Simulation summary

Formula & Space group & Case & Functional & Remark & Result \\
\hline
Si-for-Al substitution at the (21$\bar{3}$0) 180° domain wall of wurtzite-structure AlN & - & kinked IDB* (one kink per 2½ cells) advancing by kink motion, -2% biaxial strain in the plane normal to the polar axis, defect charge +1, wall area per defect 81 Å² & PBEsol on r²SCAN+rVV10 geometries & not checked against measurements; uncorrected for its images' field, which can attract the wall & defect–wall interaction energy, with attraction counted as positive 0.102 eV; energy difference between the two domains (absolute value) 0.000 eV \\
H$_3$O⁺-mediated In–O bond hydrolysis in In(OH)F(H$_2$O)–OIn(OH)$_2$(H$_2$O) (In$_2$O$_3$ cluster model) in aqueous solution & - & explicit solvation by 3 extra waters, 1 molar etchant, hydrolytic mechanism & r²SCAN-D4/SMD//B3LYP-D4 & this method missed its lab check; the metal has fewer neighbors than in many solids, so may react far more easily than its film; the metal may hold too few waters; ωB97M-V's barriers on metals are below measured ones; forms with a further bridge, which can be much lower, were left out & activation free energy at 25 °C (largest rise from the reactants or any earlier minimum) 51.4 kJ mol⁻¹; log10 k (Eyring, per bond, k in s⁻¹, 25 °C, 1 M etchant) 3.8 \\
amorphous InGaZnO4 & - & O atom (bonded to 1 In, 1 Ga and 1 Zn at 1.83 to 2.17 Å) (the higher in coupling of 2 such), defect-free, quenched sample 4 & LAK on r²SCAN geometries & such values missed their lab check; a learned potential made the glass & NQCC C_Q for ¹⁷O 5.05 MHz \\
unsupported 2-cation-layer (010) slab cleaved from ferroelectric o-HfO$_2$ (Pca21) & - & polar axis [001], no adsorbates & r²SCAN+rVV10 & not checked against measurements; the k-mesh can miss a band edge & E$_{vac}$ − E$_{CBM}$(bulk) averaged over both faces 2.50 eV \\
Cl-adsorbed β-Si$_3$N$_4$(10$\bar{1}$0) (9.1 atoms/nm² added to the pristine surface) & - & reaction 1/2 Cl2(g) → Cl(surface), 1.32 nm² surface cell & rev-vdW-DF2//r²SCAN+rVV10 & not checked against measurements; a rebuilt layer, which a real surface needn't reach & mean energy of reaction for building up this coverage from zero -1.59 eV; average ΔE of reaction over the coverage range from 6.0 per nm² to the present coverage -0.52 eV \\
parallel-stacked bilayer MoSi$_2$N$_4$ (AbBcBbA BcCaCcB) & - & stacking order: bottom → top, anions: uppercase & DFT (LDA) & not checked against measurements & VB edge position relative to E$_{vac}$ on the upper side -5.409 eV; CBM energy referenced to the top-surface vacuum level -3.813 eV \\
unsupported 2-cation-layer (001) slab cleaved from ferroelectric o-Hf$_{0.5}$Zr$_{0.5}$O$_2$ (Pca21) & - & alternately stacked Hf and Zr planes, polar direction parallel to c, bare faces designated by the polarization of the bulk-truncated slab & r²SCAN+rVV10 & not checked against measurements; the film left that phase as it relaxed, and what it became depends on the search & mean bond length of oxygen with 2 cation neighbours on the positively polarised face 2.01 Å; average Bader charge on O atoms bonded to 2 cations at the positively polarized surface -1.28 e; mean bond length of oxygen with 3 cation neighbours on the positively polarised face 2.08 Å; average Bader charge on O atoms bonded to 3 cations at the positively polarized surface -1.31 e \\
amorphous SiO$_2$ (densified) & - & reaction Si-O + H2O → Si-OH + H-O of one molecule with one Si-O bond, TS structure for a 1.63 Å scissile bond chosen as representative, where the attacked silicon has 4 O ligands and the leaving oxygen binds 2 Si at 131° to the bond & r²SCAN+rVV10 & the glass is a bond-switching model; the attacked bond doesn't fully break & Bader charge on the attacked Si atom 3.26 e; atoms-in-molecules (AIM) net charge of the leaving oxygen -1.53 e; Bader charge of the oxygen from the molecule -1.38 e; QTAIM charge of the transferred H atom 0.65 e \\
bare W(110) surface versus an amorphous Si$_3$N$_4$ surface with 4.3 NH$_2$ per nm² and 4.3 NH per nm² & - & initial uptake of MoCl5 after the inhibitor hexafluoroacetylacetone (enol) (100 Pa; a layer with a one-molecule gap in each cell wherever it stays), precursor supplied at 10 Pa & transition-state theory on rev-vdW-DF2//r²SCAN+rVV10 (no better than guessing on published processes) & this method missed its lab check on sticking probabilities; first steps on ideal surfaces, not a film's selectivity; one patch of a glass that a learned potential made; the slab has a lower form; this approach missed its lab check on selectivity; uptake on Si3N4 is rough; uptake on W(110) may be too high & log10 of the relative uptake rate on W(110) versus Si$_3$N$_4$ at 250 °C 4.8; log10 of the relative uptake rate on W(110) versus Si$_3$N$_4$ at 400 °C 4.8; log10 of the relative uptake rate on W(110) versus Si$_3$N$_4$ at 550 °C 4.8 \\
gas-phase reaction Ni(CO)3(N2) → Ni(CO)2(N2) + CO & - & - & a collision-limit estimate on PBE0-D3(BJ) & not checked against measurements & log10 of an upper bound on the high-pressure rate constant in s⁻¹ at 200 °C 6.3; log10 of an upper bound on the high-pressure rate constant in s⁻¹ at 300 °C 8.3; log10 of an upper bound on the high-pressure rate constant in s⁻¹ at 400 °C 9.7 \\
N on O's site in amorphous In-Zn oxide (In:Zn = 1:3) & - & mean over sites, Fermi level at the conduction band minimum, against ½N2 and ½O2 & DD-PBE0 & a learned potential made the glass; not checked against measurements, and a related check on crystals missed & formation energy of the defect in the +1 charge state 5.57 eV; formation energy of the defect in the -1 charge state 3.68 eV \\
C11b MoSi2(110) / one sheet of graphene / C11b MoSi2(110) junction & - & layers listed bottom up, coincidence at 4:13:4 surface cells, strain ≤ 1.1%, successive twists 16° then 16° between close-packed directions, zigzag direction for the 2D sheet & r²SCAN+rVV10 & an idealized interface & interlayer spacing (between the graphene and the upper MoSi2) 3.30 Å; shortest C-Si distance (between the graphene and the upper MoSi2) 3.29 Å; shortest C-Mo distance (between the graphene and the upper MoSi2) 3.27 Å \\
CoSi2 & Fm-3m & dissolved Ni, rich limits set by the pure elements or spontaneous vacancies, ignoring other compounds & PBEsol on r²SCAN geometries & the same calculation in r2SCAN missed its lab check; this route is in doubt & activation energy for Co-vacancy-mediated diffusion at equilibrium under Co-rich conditions, referenced to the most stable site 5.87 eV; equilibrium activation energy Q for diffusion via Si vacancies in the Co-rich limit, measured from its lowest-energy site 4.42 eV; equilibrium activation energy Q for diffusion via Co vacancies in the Si-rich limit, measured from its lowest-energy site 3.20 eV; activation energy for Si-vacancy-mediated diffusion at equilibrium under Si-rich conditions, referenced to the most stable site 6.96 eV \\
the aqueous conversion of [La(C5H7O2)(H2O)7]²⁺ (tricapped trigonal prismatic, singlet, ligand bound by 2 carbonyl O) to [La(C5H7O2)(H2O)6]²⁺ (square antiprismatic, singlet, ligand bound by 2 carbonyl O) & - & balanced by liquid water; ligand, in any protonation state: acetylacetonate & ωB97M-V/SMD//B3LYP-D4 with no outer waters & not checked against measurements & standard-state Gibbs free energy change (25 °C) 0.5 kJ mol⁻¹ \\
the product complex of the gas-phase ligand exchange TiBr4 + AlH3 → TiHBr3 + AlH2Br & - & singlet & ωB97X-D3(BJ) & - & r_Ti–Br (bond cleaved in the reaction) 4.09 Å; Ti-Br Mayer bond order (bond broken by the reaction) 0.03; r_Al–H (bond cleaved in the reaction) 3.32 Å; Al-H Mayer bond order (bond broken by the reaction) 0.00; separation of the titanium and hydrogen atoms between which the reaction forms a bond 1.63 Å; bond order (Mayer) of the Ti–H bond formed on going from reactants to products 0.92 \\
Al2O3/SiO2 on Si(001) & - & O atom (bonded to 4 Al at 1.77 to 2.02 Å; 2.7 Å into the amorphous Al2O3 from the SiO2/Al2O3 interface nearest the channel's lower face) in a stack & hybrid DFT (HSE06) & one small model of the interface & IAO atomic charge of oxygen in the electronic ground state -0.88 e \\